DFT results

gaseous tetrachlorooxotungsten (WOCl4), W atom (bonded to O and 4 Cl), isolated molecule | HSE06 ΔSCF on r2SCAN+rVV10 geometries (remark: its lab check passed, but lacked some of these elements; functionals disagree widely; less sure for a transition metal in a compound) | W 4f7/2 XPS peak shift in binding energy, referenced to W with 6 bonded F neighbours in WF₆ vapour: -3.27 eV
wurtzite GaN, native N interstitial paired with an interstitial H atom, charge 0, C1 symmetry, local vibrational mode: the 5th highest of 8 | DFT-r2SCAN | change in harmonic wavenumber upon deuteration at the defect's H site: -23.0 1/cm | ν(H)/ν(D) (harmonic, H → D at the defect): 1.029 | Δω_harm (¹⁴N → ¹⁵N at the defect N): -22.1 1/cm
hydroxylated (1̄11) surface of monoclinic HfO₂, with 2.3 terminal OH, 2.3 bridging OH and 2.3 H₂O per nm², etch step *Hf + *OH + HF(g) + HF(g) → *Hf-F + HF(g) + H2O(g) (HF turning OH into H2O, with a second HF as the proton's relay), 1.31 nm² cell | transition-state theory on RPBE//r2SCAN+rVV10 (remark: not checked against measurements; a barrierless path may exist; a higher saddle may lie on the way; a lower path may exist; the products lie above the transition state; the saddle covers only a later part of the step) | log₁₀ k at 25 °C (k in s⁻¹, from the initial state): 11.6
F-terminated β-Ga₂O₃(010) (11.6 F/nm²), reaction GaCl* + F* + HCl(g) → GaCl2* + HF(g) at a top Ga atom (originally bonded to 3 F and 2 O), 1.37 nm² cell | ωB97M-V//r2SCAN+rVV10 (remark: not checked against measurements; a state may be metastable; the surface is metastable, as it has a lower form) | ΔE of ligand uptake: -0.02 eV
B at the coincidence interface of Rh(111) with bcc Ta(110), one solute atom per 0.75 nm², matched at 6:5 surface cells, rotated by 19.5°, Ta strained by -0.4% and -2.4% | RPBE (remark: the same calculation in r2SCAN missed its lab check; an idealized interface, with no sites tried inside the Ta; the conductor would break within itself first) | ΔW_sep per solute atom (Rice-Wang), solute on the Ta fracture surface, negative for embrittlement: 0.46 eV
CaBr⁻ formation by electron attachment to gas-phase CaBr₂ with loss of a neutral bromine atom | r2SCAN-D4//ωB97X-D3(BJ) (remark: not checked against measurements) | thermochemical onset at 0 K: 3.35 eV
YAl₃ (space group P6₃/mmc), interstitial N atom | PBEsol + defect scattering theory (remark: not checked against measurements) | average residual resistivity per at.% over crystal directions, dilute limit: 41.1 μΩ cm per at.%
the reaction Ru(PF2)(PF3)2* → Ru(PF3)2* + PF2* on Ru(0001) | optB88-vdW//rev-vdW-DF2 (remark: this method puts whole depositions too far uphill) | ΔE_r (each adsorbed species calculated separately): 0.30 eV
bare Ir(111), surface Ir atom (bonded to H and 9 Ir, and to C of the adsorbate; 0.2 Å above the adsorbate-free surface's top heavy atom) beside reacted CH2 (split into CH (on Ir) and H (on Ir)), coverage 0.98 per nm² | r2SCAN ΔSCF on r2SCAN+rVV10 geometries (remark: other products may be lower) | Ir 4f7/2 XPS peak position on a Fermi-referenced binding-energy scale calibrated with one measured line: 60.86 eV | ΔBE(Ir 4f7/2) vs. the substrate peak: 0.05 eV | initial-state Ir 4f7/2 chemical shift referenced to the substrate signal: -0.19 eV | core-hole screening contribution to the Ir 4f7/2 BE shift relative to the substrate signal: 0.24 eV
production of OH⁻ plus Sr(OH) by dissociative attachment of a free electron to vapor-phase Sr(OH)₂ | CCSD(T)//ωB97X-D3(BJ) (remark: not checked against measurements) | thermochemical onset at 0 K: 2.69 eV
a Ga dangling bond (backed by two As and one O) near the interface of Al2O3 on Ga-terminated GaAs(001), 0.8 Å into the GaAs from interface 1, the upper cation-terminated (001) face of GaAs against Al2O3, total charge 0, reaction: Ga• + H2 → Ga-H + H | r2SCAN+rVV10 (remark: one path at one site in one model; the released atom ends up bonded, not free; the H2 is bound to the site; not checked against measurements) | ΔE_IS vs. DB⁰ + H₂(g): 0.35 eV | TS energy referenced to the separated reactants, neutral dangling bond and gas-phase H₂: 1.02 eV | final-state energy relative to the isolated neutral dangling bond and gas-phase H₂: 0.24 eV | asymptotic reaction energy (separated reactants to separated products): 1.45 eV
elementary step Ti(N(CH₃)₂)2Cl₂* + AlCl₂* → Ti(N(CH₃)₂)2Cl* + AlCl₃* over the Al-terminated (110) surface of γ-TiAl | RPBE//rev-vdW-DF2 | transition-state energy relative to the separately adsorbed reactants: 0.56 eV
C-type Y₂O₃, vacancy on the Y sublattice, charge +1, spin 1, on the Y site with 6 O at a mean 2.28 Å, about C1 symmetry, nucleus: Y with 6 O at 2.21 to 2.33 Å, 2.28 Å from the atom with the most spin | r2SCAN on HSE06 geometries (remark: the state is in doubt; the isotropic part lacks core polarization) | ⁸⁹Y isotropic hyperfine coupling constant: 3.44 MHz | anisotropic ⁸⁹Y hyperfine parameter b (A∥ = a + 2b): 0.13 MHz
Mo_3 on monolayer h-BN, lowest form found, unreacted with the surface | r2SCAN+rVV10 (remark: this method missed its lab check) | energy gain per atom on clustering of isolated adatoms (positive if clustering is favourable): 1.68 eV | E_(N−1) + E_1 − E_N (adsorbed clusters and isolated adatom): 2.44 eV | energy per metal atom referenced to the bulk phase of the metal: 4.06 eV | per-atom atomization energy of the supported cluster, to free atoms and the bare surface: 1.92 eV
2×1-reconstructed Si(001), otherwise Br-terminated, reaction BH3(g) → BH2* + H* (dissociative adsorption) at the two atoms of one dimer (bare Si and bare Si), 2.36 nm² cell | HSE06-D3(BJ)//r2SCAN+rVV10 with a ωB97M-V cluster correction (remark: r2SCAN+rVV10 missed its lab check on barriers; a higher saddle may lie on the way; the saddle covers only a later part of the step) | barrier height with respect to the start of the path: -0.01 eV | transition-state energy relative to the separated reactants: -2.13 eV | ΔE‡_rev: 0.10 eV
gas-phase dissociative electron attachment e⁻ + InMe2F → InMe2⁻ + F | PBE0-D3(BJ)//ωB97X-D3(BJ) (remark: not checked against measurements) | thermochemical onset at 0 K: 3.90 eV
a-InGaZnO₄, O atom (neighbours Ga at 1.85 Å (which has 4 O), Zn at 2.10 Å (4 O), Zn at 2.14 Å (5 O), In at 2.22 Å (4 O); 2.32 Å from the defect) at an O vacancy (charge 0; the missing O was bonded to 2 In, 1 Ga and 1 Zn; nearest metals In at 2.0 Å, In at 2.1 Å, Ga at 2.4 Å, Zn at 2.4 Å and In at 3.2 Å) | r2SCAN ΔSCF (remark: not checked against measurements; a learned potential made the glass) | XPS chemical shift ΔE_b of the O 1s level relative to its mean in the defect-free film: 0.04 eV
surface reaction BCl* + H* → HCl* + B* on the W(110) surface | optB88-vdW//rev-vdW-DF2 (remark: not checked against measurements) | ΔE_r (each adsorbed species calculated separately): 1.81 eV
rock-salt Al₀.₆₇Sc₀.₃₃N co-doped with 8.33 at.% Mg and 8.33 at.% Hf (cation basis), stress-free, one quasi-random Al24Sc16Hf4Mg4N48 cell | r2SCAN+rVV10 | crystal volume per cation-sublattice site: 19.66 Å3
ReAl₆ (space group Cmcm), Al on the Re site | PBEsol + defect scattering theory (remark: not checked against measurements; only the initial slope, as a whole at.% may add far less; may not be converged with the cell's size) | average residual resistivity per at.% over crystal directions, dilute limit: 154 μΩ cm per at.%
wurtzite-type AlN with zinc substituted on 8.33% and tin on 8.33% of the cation sites, stress-free, one quasi-random Al40Zn4Sn4N48 cell | r2SCAN+rVV10 | ε_11^S (static, ⊥ c): 8.44 | static dielectric constant along c at fixed strain: 10.26
t-ZrO₂:Sr (P42/nmc) with 3.12% Sr on the cation sublattice and 1.56% charge-compensating V_O on the O sublattice, clamped to the polar phase's (001) plane at -2% biaxial strain, in its own lowest orientation, one quasi-random Zr31SrO63 cell | r2SCAN+rVV10 (remark: not checked against measurements) | shortest edge length of the pseudo-cubic unit cell: 4.965 Å | pseudocubic lattice parameter b_pc, with a_pc ≤ b_pc ≤ c_pc: 5.176 Å | longest edge of the pseudocubic cell: 5.224 Å
B-for-Si substitution at the (101) twin boundary of C54-TiSi₂, 2.49 solute atoms per nm², with a the shortest axis and c the longest | r2SCAN + Landauer transport (remark: this method missed its lab check on pure metals' clean boundaries; may not be converged) | segregation-induced change in GB specific resistance: -0.038 fΩ m² | specific resistance (resistance × area): 0.944 fΩ m² | mean reflection coefficient for electrons: 37.8 % | Landauer conductance per unit area: 0.4003 ×10¹⁵ S/m²
amorphous multicomponent oxide with In, Ga and Zn cations in a mole ratio of 1:1:2, O atom (bonded to 1 In and 3 Zn; 3.59 Å from the defect) at an O vacancy holding one H (charge +1; as H on metal; the missing O was bonded to 1 In, 1 Ga and 2 Zn; nearest metals Zn at 1.9 Å, Ga at 1.9 Å, In at 2.2 Å, Zn at 2.4 Å and In at 3.4 Å) | DFT-r2SCAN (remark: such values missed their lab check; a learned potential made the glass) | ¹⁷O quadrupolar coupling constant C_Q: 1.72 MHz | quadrupolar asymmetry: 0.48